Computed values

compound; space group; case; functional; remark; result
wurtzite GaN; P63mc; O on N's site next to Sc on Ga's site, in its lowest form at each charge; r2SCAN meta-GGA; not checked against measurements; "charge-state +1 relaxation volume, Fermi level pinned to the valence band edge 6.0 Å³; relaxation volume for q = +1, E_F at the CBM 11.7 Å³; strain derivative of the defect formation energy, dE_f/dε, for biaxial tension in the (001) plane, q = +1, E_F at the VBM -179 meV/%; strain derivative of the defect formation energy for uniaxial stress along [100] (tensile strain positive), charge state +1, E_F at the VBM, minimum over defect orientations -66 meV/%; strain coefficient of the formation energy (tension positive) for uniaxial loading along [100] with free lateral relaxation, most positive over orientations, charge +1, Fermi level at E_V -49 meV/%"
monoclinic hafnium oxide; -; (W_Hf–La_Hf) defect complex, charge -2, spin 3/2, about C1 symmetry, nucleus: Hf with 7 O at 2.03 to 2.27 Å, 3.35 Å from the atom with the most spin; r2SCAN on HSE06 geometries; "hardly checked against measurements for such a metal; the isotropic part lacks core polarization"; "A_iso(¹⁷⁷Hf) 5.33 MHz; ¹⁷⁷Hf anisotropic hyperfine parameter b (A∥ = a + 2b) -0.22 MHz"
β-Si3N4(10-10) with 4.5 NH2 and 4.5 NH per nm²; -; "band of the Si-N stretch of NH2 bonded to Si (mixed with the motion of the slab's own bonds; one mode per cell) at the reacting site after the step N-H* + SiMe3(NMe2) → N-SiMe3* + HNMe2, 1.3 nm² cell"; rev-vdW-DF2; "not checked against measurements; the product may have lower forms"; per-cell infrared absorption intensity for light polarized normal to the surface 9.4 km/mol
α-Al2O3; R-3c; Hf on Al's site next to Si on Al's site, in its lowest form at each charge; HSE06 hybrid DFT; not checked against measurements; "CTL (0/-2) referenced to the valence band edge, cell volume changed hydrostatically by -1.5% 7.516 eV; CTL (0/-2) referenced to the valence band edge, cell volume changed hydrostatically by +1.5% 7.281 eV; CTL (0/-2) referenced to the valence band edge, -2% in-plane biaxial strain on (001) 7.770 eV; CTL (0/-2) referenced to the valence band edge, +2% in-plane biaxial strain on (001) 6.822 eV; Fermi level above E_V at which the stable charge state changes between 0 and -2, for the lowest-energy defect orientation at -1% strain under uniaxial stress along [100] 7.461 eV; Fermi level above E_V at which the stable charge state changes between 0 and -2, for the lowest-energy defect orientation at +1% strain under uniaxial stress along [100] 7.295 eV"
Pd2Si (palladium silicide); P-62m; Ru_i center; r2SCAN meta-GGA; "not checked against measurements; it pushes an atom of Pd off its site"; dissolution energy of Ru, referenced to bulk Ru 0.90 eV
dissociation of adsorbed CH3OH into adsorbed CH3O and H on Mo/Si-terminated tetragonal MoSi2(110); -; -; rev-vdW-DF2; this method missed its lab check; "E_TS − E_IS, with the adsorbed reactant as initial state 0.94 eV; E_TS relative to the gas-phase reactant 0.06 eV"
clean Si(100)-p(2×2) with buckled dimers; -; "adsorbed product of the step SiCl3* → SiCl2* + Cl* (earlier: Si2Cl6 dissociates at its bond to SiCl3; SiCl3 = trichlorosilyl), coverage 0.85 per nm²"; r2SCAN on r2SCAN+rVV10 geometries; the product may have lower forms; E_vac(with adsorbate) − E_vac(without adsorbate) 0.24 eV
4H-silicon carbide; P63mc; Ca_C center, 4H polytype, hexagonal (h) C site, charge +2, Ca relaxed off the site, no free-carrier scattering, 1e20 defects/cm³, averaged over directions; HSE06 (partly with r2SCAN force constants) + T-matrix and Boltzmann transport; "the same calculation in r2SCAN missed its lab check on dopants that give free carriers; the defect's scattering is probably a little low; may not be converged in the phonon mesh; rough, as its electronic state depends on the k-points"; "lattice thermal conductivity κ_L at 200 K 234 W/m·K; lattice thermal conductivity κ_L at 400 K 113 W/m·K; lattice thermal conductivity κ_L at 600 K 80.5 W/m·K"
slab model of the orthorhombic Pca21 Hf0.5Zr0.5O2 (001) surface (free-standing, 6 cation layers); -; polar axis c, Hf and Zr in alternate planes, with 1 × (O replaced by 2 Cl) on each face per 26 Å² cell, faces named by its polarization as cut; r2SCAN on r2SCAN+rVV10 geometries; "not checked against measurements; the film left that phase as it relaxed, and what it became depends on the search; rough, as the bare film leaves this phase"; formation energy of the Cl-substituted slab from the clean slab and HCl with loss of H2O, per O replaced by 2 Cl (negative if favourable) -0.661 eV
aqueous conversion of [Ce(C2O4)2(OH)(H2O)2]²⁻ (distorted capped trigonal prismatic, doublet, ligand bound by 4 carboxyl O) to [Ce(C2O4)2(OH)]²⁻ (trigonal bipyramidal, doublet, ligand bound by 4 carboxyl O); -; "balanced by liquid water; ligand, in any protonation state: oxalate"; ωB97M-V/SMD//B3LYP-D4 with no outer waters; not checked against measurements; standard Gibbs energy change (ΔG°, 25 °C) -2.6 kJ/mol
wurtzite AlN; P63mc; Be on Al's site next to interstitial H, net spin 1 μB at charge -1 and 0 μB at charge -2; DD-r2SCAN; "one charge is never the lowest (negative U); the pair isn't bound at some charges; such values missed their lab check"; "vertical photoluminescence energy for electron capture at charge -1 1.49 eV; E_abs for electron photoemission to the conduction band from q = -2 (vertical) 4.55 eV; vertical photoluminescence energy for hole capture at charge -2 2.09 eV; vertical photoionization energy for hole emission from charge state -1 5.15 eV"
Ta2AlC; P63/mmc; vacancy-mediated Sc diffusion, starting from Sc on Al's site and a vacancy of Al, whose lowest pair has Sc moved to Ta's site; r2SCAN meta-GGA; "not checked against measurements; the host rearranges differently round the pair and the lone vacancy"; solute–vacancy binding energy (positive = attractive) 0.12 eV
amorphous InGaZnO4 with 6.9 OH/nm²; -; "band of the bend of OH bonded to Ga and In (the lower in wavenumber of 2 such; one mode per cell) at the reacting site after the step O-H* + O-Si(SiCl3)Cl2* → (O)2Si(SiCl3)Cl* + HCl (earlier: Si2Cl6 binds at O-H and loses Cl as HCl; SiCl3 = trichlorosilyl), 1.2 nm² cell"; GGA-PBEsol; "such values missed their lab check in r2SCAN+rVV10; one small patch, and a learned potential made the glass; another conformer than in r2SCAN+rVV10; the product may have lower forms; less sure, as it couples to atoms that were held"; harm. freq. 434 cm⁻¹
oxygen-vacancy–sulfur complex near the interface of o-Hf0.5Zr0.5O2(100) grown on a-SiO2; -; 0.7 Å into the orthorhombic Hf0.5Zr0.5O2 from interface 1; HISS; "one site in one model; a metastable level in HSE06; includes a wider rearrangement of the stack; the same calculation in HSE06 missed its lab check"; "(+4/+3) charge transition level above the VBM of orthorhombic Hf0.5Zr0.5O2 2.77 eV; (+3/+2) charge transition level above the VBM of orthorhombic Hf0.5Zr0.5O2 1.87 eV"
*SiF3 → *SiF2 + *F on the Co/Si-terminated CoSi2(110) facet; -; -; harmonic transition-state theory on RPBE//rev-vdW-DF2; -; "log10(k_1/s⁻¹), forward step, T = 200 °C 6.8; log10(k_1/s⁻¹), forward step, T = 300 °C 7.9; log10(k_1/s⁻¹), forward step, T = 400 °C 8.6; lg(k_rev/s⁻¹) at 300 °C, site-normalised, unit coverages 11.5"
layered hexagonal Al0.75Sc0.25N, held flat, with Si substituted on 6.25% of cation sites and 2.08% of cation sites left vacant for charge compensation; -; clamped to the wurtzite phase's (0001) plane at 0% biaxial strain, one quasi-random Al32Sc12Si3N48 cell; GGA-PBEsol; not checked against measurements; "a-axis length 3.218 Å; cell length c 4.473 Å"